Task: estimate the HSEsol result for AgCdAlTe3 (Cm) (remark: without LO-TO splitting).
Answer: top zone-centre optical mode 338 cm-1

Task: estimate the r2SCAN result for a (0001)-oriented Pt2Se3 surface (R-3m).
Answer: work function Φ 5.13 eV